low-density amorphous InGaZnO4 (5.53 g/cm³), H atom (neighbours Ga at 1.69 Å (which has 4 O), In at 1.99 Å (5 O); nearest O at 2.45 and 2.51 Å) at an O vacancy holding one H (charge -1; as H on metal; the missing O was bonded to 3 In and 1 Ga; nearest metals Ga at 2.0 Å, In at 2.2 Å, In at 2.3 Å, In at 2.7 Å and In at 3.0 Å)
functional: HSE06 on r2SCAN geometries
remark: such values missed their lab check, which had only other elements; a learned potential made the glass; metals trap two of the electrons, and in HSE06 such forms are almost never as stable as charge +1
²H C_Q: 0.044 MHz
quadrupolar asymmetry parameter ηQ: 0.72